| Compound | Space group | System | Functional | Remark | Result |
|---|---|---|---|---|---|
| triclinic CuSeO3 (copper(II) selenite) | P-1, no. 2 | (001) facet, terminated by half a plane of Cu over SeO | r2SCAN | - | average surface stress (fxx + fyy)/2 (positive in tension) 0.0 N/m |
| Mg2CdZnO4 | I-42m | Li on Zn's site | r2SCAN with HSE06 band edges | further charges may be stable | zero-phonon line for electron capture in charge state 0 1.86 eV; lattice reorganization energy λ (e⁻ capture, initial q = 0) 0.86 eV; mean phonon energy ħω for electron capture at q = 0 52 meV; lower bound on the Huang–Rhys factor S for electron capture in charge state 0 16.5; classical barrier height Eb for radiationless electron capture at defect charge 0 0.30 eV; emission peak energy for radiative electron capture in charge state 0 1.01 eV |
| triclinic Pr2SiO4(CN2) | P-1, no. 2 | (010) facet, terminated by N over O, from the bulk band edges | HSE06 | 4f levels left out | electron affinity χ 1.42 eV |
| cubic Cu2MgMn3O8 | P4_332, no. 212 | - | r2SCAN | - | mean atomic volume 10.0 Å3/atom |
| tetragonal CaMg3SiN4(001) surface | I4_1/a, no. 88 | terminated by Ca over N | r2SCAN | - | shift of the outer Ca atoms toward the vacuum, relative to the slab midplane -0.26 Å |
| tetragonal BaAl2Se4(310) surface | P4/nbm, no. 125 | terminated by 0.5 Se (out of 2 Se) over half a plane of Ba, 0.5 Se (out of 2 Se), half a plane of Al, 1.5 Se (out of 2 Se), half a plane of Ba, 1.5 Se (out of 2 Se) and 2 Al | r2SCAN+rVV10 | - | surface energy σ 0.48 J m⁻² |
| orthorhombic SiP2 | Pbam | O on P's site, site 4g at 0.17 0.3 0 | r2SCAN+rVV10 with HSE06 band edges | - | 300 K emission peak width (FWHM) for capture of a VBM hole by the 0 charge state 0.39 eV |
| wurtzite GaN | P63mc | B on Ga's site next to a vacancy of Ga | HSE06 | B_Ga–v_Ga can rearrange into a lower defect | pair binding energy for B_Ga^0 + V_Ga^+1 -> (B_Ga–V_Ga)^+1 (> 0 is attractive) 0.49 eV; pair binding energy for B_Ga^0 + V_Ga^0 -> (B_Ga–V_Ga)^0 (> 0 is attractive) 0.46 eV; pair binding energy for B_Ga^0 + V_Ga^-1 -> (B_Ga–V_Ga)^-1 (> 0 is attractive) 0.49 eV; pair binding energy for B_Ga^0 + V_Ga^-2 -> (B_Ga–V_Ga)^-2 (> 0 is attractive) 0.48 eV; pair binding energy for B_Ga^0 + V_Ga^-3 -> (B_Ga–V_Ga)^-3 (> 0 is attractive) 0.40 eV |
| trigonal Pd2Te3 | P-3m1, no. 164 | - | r2SCAN+rVV10 | - | mean atomic volume 23.2 Å3/atom |
| cubic C (carbon) | Fd-3m, no. 227 | N_C | HSE06 | - | 300 K emission peak width (FWHM) for capture of a VBM hole by the 0 charge state 0.78 eV |
| Y6PtSe5 | C2/m | (10-1) surface, ending in Y over Y4PtSe5 | r2SCAN | - | average surface stress (fxx + fyy)/2 (positive in tension) 1.6 N/m |
| hexagonal lanthana | - | sodium hopping between interstitial positions, +1 charge state | RPA+ on r2SCAN's orbitals | this method missed its lab check | barrier height for (0 0 1) in-plane migration 1.73 eV |
| tetragonal Cu2MgO4 | I4_1/a, no. 88 | C_O, equilibrated with the crystal's decomposition phases | r2SCAN with HSE06 band edges | further charges may be stable | E_form (EF at midgap) 7.40 eV |
| orthorhombic La2Ta3O8S2 | Pnnm, no. 58 | F_O, Wyck. 8h, x/a = 0.21, y/b = 0.72, z/c = 0.25 | r2SCAN with HSE06 band edges | further charges may be stable | (0/+1) donor level above the valence band 1.04 eV; (0/+1) donor level below the conduction band 0.76 eV |
| hexagonal La3ZrSb5(10-10) surface | P6_3/mcm, no. 193 | terminated by La over Sb | r2SCAN+rVV10 | - | work function 3.42 eV |
| monoclinic AcBi3S6 | P2_1/m, no. 11 | Bi_i | HSE06 | further charges may be stable | (+1/+3) transition level above the valence band 1.53 eV; (+1/+3) transition level below the conduction band 0.51 eV; (0/+1) donor level above the valence band 2.04 eV; (0/+1) donor level below the conduction band 0.00 eV |
| monoclinic SnGeO3(110) surface | P2_1/c, no. 14 | terminated by Sn over 2 O | r2SCAN+rVV10 | - | surface energy σ 0.33 J m⁻² |
| InGaAlSb3 | Imm2 | C on Sb's site, site 2b at 0 0.5 0.59 | r2SCAN+rVV10 with HSE06 band edges | - | (-1/0) acceptor level above the valence band 0.02 eV; (-1/0) acceptor level below the conduction band 0.93 eV |
| trigonal SrMg2P2(0001) surface | P-3m1, no. 164 | terminated by Mg over P, from the bulk band edges | HSE06 | - | ionization energy 4.18 eV |
| orthorhombic MgAl2O4 (magnesium aluminum oxide) | Cmcm, no. 63 | Mg_i, growth conditions giving the lowest defect formation energy | r2SCAN with HSE06 band edges | further charges may be stable | E_form (EF at midgap) 4.80 eV |
| AlN (aluminum nitride) | - | W_Al | HSE06 | further charges may be stable | zero-phonon line for electron capture in charge state +2 3.42 eV; lattice reorganization energy λ (e⁻ capture, initial q = +2) 0.81 eV; mean phonon energy ħω for electron capture at q = +2 98 meV; lower bound on the Huang–Rhys factor S for electron capture in charge state +2 8.3; classical barrier height Eb for radiationless electron capture at defect charge +2 2.09 eV; emission peak energy for radiative electron capture in charge state +2 2.61 eV |
| CaLaFeSbO6 | P1 | (100) surface, ending in 2 O over O, from the bulk band edges | HSE06 | - | ionization energy 4.74 eV |
| triclinic Rb4Th2(P2Se6)3 | P-1, no. 2 | N_Se, 2i site at (0.11, 0.27, 0.83) | r2SCAN+rVV10 with HSE06 band edges | - | (-1/0) acceptor level above the valence band 0.68 eV; (-1/0) acceptor level below the conduction band 1.66 eV |
| cubic Mg6Ga2N(110) surface | Fm-3m, no. 225 | terminated by half a plane of Mg over Mg2Ga2N | r2SCAN | - | work function 3.58 eV |